magnesium aluminum selenide (MgAl2Se4) (space group #166), sheet, 2 layers / DFT (LDA) / directionally averaged hole effective mass (harmonic mean): 0.520 m_e
SnGeSe3 (space group P21/c), sheet, 1 layer / r²SCAN+rVV10 / directionally averaged hole effective mass (harmonic mean): 0.678 m_e
cesium rubidium silver phosphide (CsRbAgP) (space group #40) / DFT-PBEsol / directionally averaged hole effective mass (harmonic mean): 1.780 m_e / isotropic shear modulus μ (Hill approximation): 8.27 GPa / Hill Young's modulus E_H: 21.93 GPa / largest normal-mode wavenumber at the simulation cell's Brillouin-zone center: 291.4 cm^-1 / Poisson's ratio (Voigt–Reuss–Hill average): 0.325 / speed of sound (longitudinal, polycrystalline): 2.622 km/s
MoO2Cl2 (space group Cc), sheet, 1 layer / DFT (LDA) (remark: doubtful) / directionally averaged hole effective mass (harmonic mean): 1.934 m_e
tin oxide (Sn2O3) (space group #148), sheet, 1 layer / r²SCAN+rVV10 / directionally averaged hole effective mass (harmonic mean): 1.243 m_e
Cd2SiGeO6 (space group #146) / DFT-r2SCAN (remark: doubtful) / directionally averaged hole effective mass (harmonic mean): 2.257 m_e
Al5PSb3As (space group #8) / WC / directionally averaged hole effective mass (harmonic mean): 0.318 m_e / ΔH_mix relative to Al5PAs4 (Imm2) and Al5PSb4 (Imm2): 10.54 meV/atom
Ga3SiCP3 (space group #6) / MS-B86bl / directionally averaged hole effective mass (harmonic mean): 0.330 m_e
BeZnSi2As4 (space group #82) / DFT-HSE06 / directionally averaged hole effective mass (harmonic mean): 0.225 m_e
In2Al3P4Sb (space group R3m) / DFT-r2SCAN / directionally averaged hole effective mass (harmonic mean): 0.286 m_e
Ba2ZnNAs (space group #11) / DFT-r2SCAN / directionally averaged hole effective mass (harmonic mean): 0.316 m_e
bismuth molybdenum oxide (Bi2MoO6) (space group #12) / DFT-r2SCAN (remark: doubtful) / directionally averaged hole effective mass (harmonic mean): 2.135 m_e
CsClF2 (space group Pnnm) / DFT-PBEsol / directionally averaged hole effective mass (harmonic mean): 4.017 m_e / isotropic shear modulus μ (Hill approximation): 3.15 GPa / Hill Young's modulus E_H: 8.67 GPa / Poisson's ratio (Voigt–Reuss–Hill average): 0.377 / speed of sound (longitudinal, polycrystalline): 2.204 km/s
BeZn3S2Se2 (space group R3m) / DFT-r2SCAN / directionally averaged hole effective mass (harmonic mean): 0.409 m_e
ScAl3As4S16 (space group #82) / MVS / directionally averaged hole effective mass (harmonic mean): 1.829 m_e
Mg2Cd2SeTe3 (space group Amm2) / DFT-PBEsol / directionally averaged hole effective mass (harmonic mean): 0.286 m_e / isotropic shear modulus μ (Hill approximation): 13.24 GPa / Hill Young's modulus E_H: 35.83 GPa / largest normal-mode wavenumber at the simulation cell's Brillouin-zone center: 274.4 cm^-1 / ΔH_mix relative to Cd4SeTe3 (Amm2) and Mg4SeTe3 (Amm2): 2.843 meV/atom / Poisson's ratio (Voigt–Reuss–Hill average): 0.353
aluminum indium arsenide (Al5InAs6) (space group #157) / DFT (LDA) / directionally averaged hole effective mass (harmonic mean): 0.243 m_e
Pb6TeSe3Br4 (space group #1) / DFT-r2SCAN / directionally averaged hole effective mass (harmonic mean): 0.410 m_e / ΔH_mix relative to Pb3Te2Br2 (C2/m) and Pb3Se2Br2 (C2/m): 4.668 meV/atom
BiSb5SeTe8 (space group #8) / r²SCAN+rVV10 / directionally averaged hole effective mass (harmonic mean): 0.172 m_e
HfZrSSe3 (space group Cm) / GLLB-SC / directionally averaged hole effective mass (harmonic mean): 0.327 m_e
ZrTiPt2Si2 (space group R3m) / DFT-r2SCAN / directionally averaged hole effective mass (harmonic mean): 0.581 m_e
Mg2Cd3SSe4 (space group #160) / DFT (LDA) / directionally averaged hole effective mass (harmonic mean): 0.324 m_e
ScCuSnS3 (space group Cmc21) / DFT-r2SCAN / directionally averaged hole effective mass (harmonic mean): 1.234 m_e
Te2Se (space group #186) / LDA (VWN) / directionally averaged hole effective mass (harmonic mean): 0.274 m_e
lithium niobium selenide (LiNbSe3) (space group #148) / DFT-PBEsol (remark: doubtful: the gap is so narrow that the bands may be inverted) / directionally averaged hole effective mass (harmonic mean): 0.289 m_e
calcium lanthanum silver telluride (CaLaAgTe3) (space group #63) / DFT-PBEsol / directionally averaged hole effective mass (harmonic mean): 0.490 m_e / isotropic shear modulus μ (Hill approximation): 10.84 GPa / Hill Young's modulus E_H: 29.76 GPa / Poisson's ratio (Voigt–Reuss–Hill average): 0.373 / speed of sound (longitudinal, polycrystalline): 2.958 km/s / polycrystalline shear wave velocity: 1.330 km/s
BeZn2SeTe2 (space group #156) / BEEF-vdW / directionally averaged hole effective mass (harmonic mean): 0.255 m_e
Ba3SrLa4N4Se4 (space group #1) / DFT-r2SCAN / directionally averaged hole effective mass (harmonic mean): 1.614 m_e / ΔH_mix relative to BaLaNSe (Pca21) and SrLaNSe (Pca21): 8.191 meV/atom
KCdFBr2 (space group #11) / PBEsol+D3 (remark: doubtful) / directionally averaged hole effective mass (harmonic mean): 1.072 m_e
Pb5SSe2Te2 (space group I4mm) / DFT-r2SCAN / directionally averaged hole effective mass (harmonic mean): 0.228 m_e
potassium lead tin arsenide (K2PbSnAs2) (space group #156) / DFT-r2SCAN / directionally averaged hole effective mass (harmonic mean): 0.380 m_e
MgSnAt4 (space group #12) / r²SCAN+D3(BJ) / directionally averaged hole effective mass (harmonic mean): 0.520 m_e